DFT results

alpha-lithium oxide, ion: Li, by: vacancy, directions: 1 / r2SCAN (on a learned potential's structures, which DFT didn't relax again where its forces were small, with any size correction from that potential's own relaxations) / migration barrier for Li by vacancies 0.28 eV